First-principles data

Compound & Space group & System & Functional & Remark & DOS within ~0.2 eV of E$_{F}$ [states/eV per atom] \\
\hline
tetragonal intermetallic V$_{4}$MoPt$_{5}$(110) surface & P4/mmm, no. 123 & film thickness 7.6 Å & HSEsol & - & 0.802 \\
rhombohedral intermetallic MgZr$_{3}$Rh$_{4}$(11-20) surface & R-3m, no. 166 & film thickness 4.6 Å & hybrid DFT (HSE06) & - & 0.565 \\
Nb8Mo & I4/mmm & - & hybrid DFT (HSE06) & - & 1.072 \\
tetragonal ZrTa$_{2}$WC$_{4}$ (zirconium tantalum tungsten carbide) & I-4m2, no. 119 & (100) surface, film thickness 6.7 Å & DFT-PBEsol & - & 0.413 \\
tetragonal intermetallic CaTaIr(100) surface & P4/nmm, no. 129 & film thickness 4.5 Å & DFT-PBEsol & - & 1.324 \\
orthorhombic Ni$_{2}$GaGe$_{2}$ (nickel gallium germanide) & Pmmn, no. 59 & - & r2SCAN+rVV10 & - & 0.303 \\
tetragonal intermetallic SrY$_{4}$Rh$_{5}$(110) surface & P4/mmm, no. 123 & film thickness 7.2 Å & DFT (r2SCAN) & doubtful & 0.664 \\
Nb3Pd & Cmmm & (010) surface, 4.4 Å film & DFT (r2SCAN) & - & 0.863 \\